aqueous conversion of [Ba(C6H5O7)(H2O)5]⁻ (distorted dodecahedral, singlet, ligand bound by 1 alcohol OH and 2 carboxyl O, protonated at coordinated alcohol O) to [Ba(C6H5O7)(H2O)6]⁻ (capped square antiprismatic, singlet, ligand bound by 3 carboxyl O, protonated at alcohol O), balanced by liquid water; ligand, in any protonation state: citrate by PBE0-D3(BJ)/SMD//B3LYP-D4 with no outer waters (remark: not checked against measurements) -> standard Gibbs energy difference (products − reactants) at 25 °C 32.9 kJ/mol
the aqueous conversion of [Zr(C5H8NO4)(OH)3(H2O)] (distorted octahedral, singlet, ligand bound by 2 carboxyl O, protonated at amine N) to [Zr(C5H7NO4)(OH)2(H2O)2] (pentagonal bipyramidal, singlet, ligand bound by 1 amine N and 2 carboxyl O), balanced by liquid water; ligand, in any protonation state: L-glutamate by LC-ωPBE-D3(BJ)/SMD//B3LYP-D4 with no outer waters (remark: not checked against measurements) -> standard Gibbs energy difference (products − reactants) at 25 °C 6.5 kJ/mol
aqueous conversion of [V(C6H4O2)(H2O)4]⁺ (octahedral, triplet, ligand bound by 2 phenolic O) to [V(C6H5O2)(OH)(H2O)4]⁺ (octahedral, triplet, ligand bound by 1 phenolic O, protonated at phenolic O), balanced by liquid water; ligand, in any protonation state: catecholate by PBE0-D3(BJ)/SMD//B3LYP-D4 with no outer waters (remark: not checked against measurements) -> standard Gibbs energy difference (products − reactants) at 25 °C 24.1 kJ/mol
aqueous conversion of [HfCl3(H2O)4]⁺ (pentagonal bipyramidal, singlet) to [HfCl3(H2O)3]⁺ (octahedral, singlet), balanced by liquid water by PBE0-D3(BJ)/SMD//B3LYP-D4 with no outer waters (remark: not checked against measurements) -> standard Gibbs energy difference (products − reactants) at 25 °C 0.5 kJ/mol
aqueous conversion of [Au(C2H4NO2)(OH)(H2O)]⁺ (square planar, singlet, ligand bound by 1 amine N and 1 carboxyl O) to [Au(C2H5NO2)(OH)2(H2O)]⁺ (square planar, singlet, ligand bound by 1 amine N, protonated at carboxyl O), balanced by liquid water; ligand, in any protonation state: glycinate by r²SCAN-D4/SMD//B3LYP-D4 with no outer waters (remark: not checked against measurements) -> standard Gibbs energy difference (products − reactants) at 25 °C 23.5 kJ/mol
aqueous conversion of [RuO2(C3H3O4)(OH)(H2O)] (trigonal bipyramidal, triplet, ligand bound by 1 carboxyl O, protonated at carboxyl O) to [RuO2(C3H4O4)(OH)2] (trigonal bipyramidal, singlet, ligand bound by 1 carboxyl O, protonated at carboxyl O ×2), balanced by liquid water; ligand, in any protonation state: malonate by LC-ωPBE-D3(BJ)/SMD//B3LYP-D4 with no outer waters (remark: not checked against measurements) -> standard Gibbs energy difference (products − reactants) at 25 °C 32.6 kJ/mol
the aqueous conversion of [Co(C2H8N2)3]²⁺ (octahedral, quartet, ligand bound by 6 amine N) to [Co(C2H8N2)3]²⁺ (octahedral, doublet, ligand bound by 6 amine N), ligand, in any protonation state: ethylenediamine by PBE0-D3(BJ)/SMD//B3LYP-D4 with no outer waters (remark: not checked against measurements) -> standard Gibbs energy difference (products − reactants) at 25 °C 44.0 kJ/mol
aqueous conversion of [Ce(C6H4NO2)(H2O)7]²⁺ (capped square antiprismatic, doublet, ligand bound by 1 carboxyl O and 1 ring N) to [Ce(C6H4NO2)(H2O)8]²⁺ (capped square antiprismatic, doublet, ligand bound by 1 carboxyl O), balanced by liquid water; ligand, in any protonation state: picolinate by ωB97M-V/SMD//B3LYP-D4 with no outer waters (remark: not checked against measurements) -> standard Gibbs energy difference (products − reactants) at 25 °C 12.4 kJ/mol
aqueous conversion of [Mg(NO3)(OH)(H2O)4] (octahedral, singlet, ligand bound by 1 O) to [Mg(NO3)(OH)(H2O)3] (octahedral, singlet, ligand bound by 2 O), balanced by liquid water; ligand, in any protonation state: nitrate by ωB97M-V/SMD//B3LYP-D4 with no outer waters (remark: not checked against measurements) -> standard Gibbs energy difference (products − reactants) at 25 °C -3.7 kJ/mol
aqueous conversion of [VO(C4H4O6)(OH)(H2O)2] (distorted octahedral, singlet, ligand bound by 1 alcohol O and 1 carboxyl O, protonated at alcohol O and carboxyl O) to [VO(C4H5O6)(OH)2] (tetrahedral, singlet, ligand bound by 1 alcohol O, protonated at alcohol O and carboxyl O ×2), balanced by liquid water; ligand, in any protonation state: L-tartrate by ωB97M-V/SMD//B3LYP-D4 with no outer waters (remark: not checked against measurements) -> standard Gibbs energy difference (products − reactants) at 25 °C -5.8 kJ/mol
the aqueous conversion of [In(CH2N5)2(OH)(H2O)3] (distorted octahedral, singlet, ligand bound by 2 ring N) to [In(CH2N5)(CH3N5)(OH)2(H2O)] (trigonal bipyramidal, singlet, ligand bound by 2 ring N, protonated at ring N), balanced by liquid water; ligand, in any protonation state: 5-aminotetrazolate by PBE0-D3(BJ)/SMD//B3LYP-D4 with no outer waters (remark: not checked against measurements) -> standard Gibbs energy difference (products − reactants) at 25 °C -4.5 kJ/mol
aqueous conversion of [LaBr(H2O)7]²⁺ (square antiprismatic, singlet) to [LaBr(H2O)6]²⁺ (capped octahedral, singlet), balanced by liquid water by r²SCAN-D4/SMD//B3LYP-D4 with no outer waters (remark: not checked against measurements) -> standard Gibbs energy difference (products − reactants) at 25 °C 5.5 kJ/mol